Computed values

r2SCAN run on ZrSiO4 (space group I41/amd), Pb on Si's site (remark: this charge state isn't settled) finished: Bader charge of the Pb atom (defect charge +4) = 2.06 e, Bader charge of the Pb atom (defect charge +3) = 2.11 e, Bader charge of the Pb atom (defect charge 0) = 2.13 e, Bader charge of the Pb atom (defect charge -1) = 1.66 e, Bader charge of the Pb atom (defect charge -2) = 1.32 e
r2SCAN run on rutile magnesium fluoride, lead incorporated on the magnesium sublattice (Pb_Mg) finished: Bader charge of the Pb atom (defect charge +2) = 2.56 e, Bader charge of the Pb atom (defect charge +1) = 2.05 e, Bader charge of the Pb atom (defect charge 0) = 1.62 e, Bader charge of the Pb atom (defect charge -1) = 0.98 e
r2SCAN run on bixbyite scandia, lead incorporated on the scandium sublattice (Pb_Sc), substitutional site 8a, coordination number 6 with O ligands, mean bond length at the site 2.12 Å finished: Bader charge of the Pb atom (defect charge +1) = 2.18 e, Bader charge of the Pb atom (defect charge -1) = 1.33 e